Simulation summary

[r²SCAN+SOC] (110)-oriented WIr2Ga surface in P4/mmm, 6.0 Å thick: density of electronic states g(E) within roughly 0.2 eV on either side of the Fermi level = 0.706 states/eV per atom
[hybrid DFT (HSE06)] (100)-oriented Mg4LaIr2 surface in P42/mnm, 4.2 Å thick: density of electronic states g(E) within roughly 0.2 eV on either side of the Fermi level = 0.384 states/eV per atom
[DFT (PBEsol)] CaIrSn, (100) thin film, film thickness ~11 Å, plane indexed on the ordered lattice: density of electronic states g(E) within roughly 0.2 eV on either side of the Fermi level = 0.598 states/eV per atom
[hybrid DFT (HSE06)] (010)-oriented La6Co2N surface in C2/m, 3.8 Å thick: density of electronic states g(E) within roughly 0.2 eV on either side of the Fermi level = 0.827 states/eV per atom